Calculated properties

Compound	Case	Theory	Remark	Result
isolated Co⁰–Sb⁰ atom pair	lowest-energy state found, zero impact parameter, as a function of c.m. collision energy	scalar-relativistic CCSD(T)	not checked against measurements; less sure, as one determinant describes the pair poorly	distance of closest approach at 100 eV 1.102 Å
isolated Lu⁰–Re⁰ atom pair	lowest-energy state found, zero impact parameter, as a function of c.m. collision energy	scalar-relativistic MP2	not checked against measurements; lacks spin-orbit coupling, which matters here; less sure, as one determinant describes the pair poorly; far from CCSD(T), as second order isn't enough	distance of closest approach at 1 eV 1.840 Å
isolated Lu⁰–Ta⁰ atom pair	lowest-energy state found, zero impact parameter, as a function of c.m. collision energy	scalar-relativistic ωB97M-V	not checked against measurements; lacks spin-orbit coupling, which matters here	distance of closest approach at 1 eV 2.031 Å; distance of closest approach at 3 eV 1.892 Å; distance of closest approach at 10 eV 1.668 Å; distance of closest approach at 30 eV 1.448 Å; distance of closest approach at 100 eV 1.192 Å
isolated Re⁰–Tl⁰ atom pair	lowest-energy state found, zero impact parameter, as a function of c.m. collision energy	scalar-relativistic r²SCAN	not checked against measurements; lacks spin-orbit coupling, which matters here	distance of closest approach at 1 eV 2.167 Å; distance of closest approach at 3 eV 2.037 Å; distance of closest approach at 10 eV 1.827 Å; distance of closest approach at 30 eV 1.582 Å; distance of closest approach at 100 eV 1.287 Å
isolated Kr⁰–Rh⁰ atom pair	lowest-energy state found, zero impact parameter, as a function of c.m. collision energy	scalar-relativistic CCSD(T)	not checked against measurements	distance of closest approach at 3 eV 1.906 Å; distance of closest approach at 10 eV 1.659 Å; distance of closest approach at 30 eV 1.410 Å; distance of closest approach at 100 eV 1.136 Å; distance of closest approach at 300 eV 0.902 Å; distance of closest approach at 1000 eV 0.652 Å
isolated Os⁰–Tl⁰ atom pair	lowest-energy state found, zero impact parameter, as a function of c.m. collision energy	scalar-relativistic PBE0	not checked against measurements	distance of closest approach at 300 eV 1.034 Å; distance of closest approach at 1000 eV 0.788 Å; distance of closest approach at 3000 eV 0.594 Å
isolated Os⁰–Hg⁰ atom pair	lowest-energy state found, zero impact parameter, as a function of c.m. collision energy	scalar-relativistic MP2	not checked against measurements	distance of closest approach at 300 eV 1.029 Å